DFT results

formula, symmetry, case, method, remark, result, measured
Cl4 In1 Na2 Tl1, Imma, on the lattice of Na2TlInBr4, DFT (LDA), -, computed band gap 2.75 eV, -
C₉H₉ClN₂O₂, P-1, +2.4% biaxial strain in the (001) plane, HSE06+D3(BJ), -, "computed smallest direct gap 3.558 eV; hole mass (harmonic mean over directions) 2.928 m_e; energy relative to the unstrained cell 0.511 meV/atom; mean in-plane stress, positive in tension 0.319 GPa", -
CrPtPd6, P4/mmm, -, MS-B86bl, -, magnetic moment 0.28 μB/atom, -
γ-Nb₄N₃, -, -, DFT-r2SCAN, -, lattice constant a 4.395 Å; lattice constant c 8.615 Å; density 8.256 g/cm³; mean distance to the nearest neighbour 2.173 Å, "a = 4.382, c = 8.632 Å (tetragonal ordered); NbN0.75 (alloy, tetragonal, I4/mmm): density = 8.32 g/cm³ (300 K, 42.9 at.% N)"
O3 Ti1 V1, Pm-3m, -, DFT-HSE06, not the ground state, computed band gap 0.00 eV, -
Cd1 I3, C2, -, DFT-r2SCAN, doubtful, electron effective mass 1.24 m_e, -
Ho1 I1 O4 Y2, P4/mmm, on the lattice of HoBi2O4I, DFT-r2SCAN, -, magnetic moment 0.50 μB/atom, -
Cu1 Nb1, Pm-3m, -, WC, -, density of states within about 0.2 eV of the Fermi level 0.662 states/eV per atom; mean Fermi velocity 4.133 10⁵ m/s, -